rev-vdW-DF2//r²SCAN+rVV10 gives the removal of one surface atom as GeO(g) on Si0.5Ge0.5(100)-(2×1), with one H on each dimer atom, after adsorbing 19.6 O per nm² (1.23 nm² cell) (remark: not checked against measurements; a rebuilt layer, which a real surface needn't reach; an upper bound; one random arrangement of the alloy) a removal energy (at the easiest site found, with any ligands taken from the surface) of 4.32 eV.
r2SCAN predicts that a pair made of the H interstitial and the H interstitial (H_i–H_i) in cubic Sc2O3 (charge 0, C1 symmetry, local vibrational mode: the 3rd highest of 4, mainly a rattling of the whole H2 molecule) (remark: the structure may be metastable in r2SCAN) has a share of the mode's kinetic energy (on one of the defect's two H) of 0.54, a share of the mode's kinetic energy (on the other of the defect's two H) of 0.40 and an angle of the motion from a ⟨110⟩ direction (for one of the defect's two H) of 24 degrees.
r²SCAN+rVV10 gives SiMe3(NMe2) adsorbed on Ge(110), with one H on each top Ge atom (adsorbed as the whole molecule, 0.74 per square nanometre) a deformation energy of the surface of 0.00 eV, a deformation energy of the adsorbate of 0.00 eV, an interaction energy of the deformed adsorbate and surface of -0.43 eV and a nonlocal dispersion term of the adsorption energy of -0.32 eV.
r²SCAN+rVV10 predicts that the reaction Pb(C2H5)* + F* + C2H6(g) → Pb(C2H5)2* + HF(g) at a top Pb atom (originally bonded to 7 F) on β-phase PbF2(111) (surface unit cell of 1.35 nm²) (remark: not checked against measurements; a state may be metastable; includes a rearrangement of the surface; may include a rearrangement of the surface) has a reaction energy of the ligand's uptake of 2.51 eV.
r²SCAN+rVV10//rev-vdW-DF2 gives the reaction CH3OH* → CH2OH* + H* on Ir(211) precovered with 1.6 hfac per nm² (1.82 nm² cell, hfac: hexafluoroacetylacetonate) (remark: the same calculation in rev-vdW-DF2 missed its lab check on clean surfaces' barriers; any barrier to entering the layer is left out) an energy of the transition state relative to the gas-phase reactant of -1.24 eV.
HSE06 ΔSCF on r²SCAN geometries predicts that a pair made of substitutional Ca on the Zr site and substitutional Ti on the Zr site (Ca_Zr–Ti_Zr) in monoclinic ZrO2 in P2_1/c (charge -2, atom: O with 1 Ti at 1.79 Å, 1 Zr at 2.16 Å and 1 Ca at 2.31 Å, 1.8 Å from the defect) (remark: such values missed their lab check) has a core-level O 1s binding-energy shift (relative to the same site in the perfect crystal) of -0.40 eV and a core-level O 1s binding-energy shift (relative to the mean over O's sites in the perfect crystal) of -0.65 eV.
r²SCAN+rVV10 predicts that a gain peak (mostly the O-H stretch of weakly hydrogen-bonded OH bonded to Si; the higher in wavenumber of 2 such) in the infrared difference spectrum (after less before, reacting groups only, field normal to the surface, 20 cm-1 line width) of the step Mg-O-H* + HfCl4 → Mg-O-HfCl3* + HCl (earlier: MgCp2 binds at O-H and loses Cp as CpH, then H2O replaces the grafted group's Cp with OH, releasing CpH) on OH-terminated α-cristobalite SiO2(101) with 4.9 single Si-OH groups per nm² (1.6 nm² supercell) (remark: such values missed their lab check in r2SCAN+rVV10; other bonds also changed, which the equation doesn't show; the product may have lower forms) has a harmonic wavenumber of 3790 cm-1.
r²SCAN ΔSCF on r²SCAN+rVV10 geometries predicts that a C atom (bonded to 3 H and C; one of 2 alike) of intact adsorbed AlMe2(OiPr) on clean GaN(10-10) surface (θ = 1.01 nm⁻²) (remark: its lab check passed, but had no case like this; at best metastable, as a reacted form is lower) has a core-level C 1s binding energy (from the vacuum level of the adsorbate-free surface, calibrated to one measured line) of 289.50 eV.